First-principles data

r²SCAN predicts that rhombohedral Ti2PbN in R-3m has a density of 8.585 g/cm³, a mean distance to the nearest neighbour of 2.342 Å, a lattice constant a of 3.225 Å, a lattice constant c of 20.41 Å and a mean distance from the Pb site to its 12 nearest neighbours of 3.140 Å. HSE06 gives tetragonal NaAlTiSe4 in I-4 a density of 3.354 g/cm³, a mean distance to the nearest neighbour of 2.460 Å, a lattice constant a of 6.409 Å, a lattice constant c of 9.976 Å and a mean distance from the Na site to its 4 nearest neighbours of 2.897 Å. r²SCAN gives monoclinic ordered HfSi0.5Ge1.5 in C2 a density of 9.745 g/cm³, a mean distance to the nearest neighbour of 2.684 Å, a lattice constant a of 5.162 Å, a lattice constant b of 8.828 Å, a lattice constant c of 5.194 Å and a β of the conventional cell of 119.7 °. r²SCAN predicts that orthorhombic La2SbTe in Cmme has a density of 6.290 g/cm³, a mean distance to the nearest neighbour of 3.237 Å, a lattice constant a of 9.229 Å, a lattice constant b of 13.06 Å, a lattice constant c of 9.233 Å and a mean distance from the Sb site to its 6 nearest neighbours of 3.241 Å.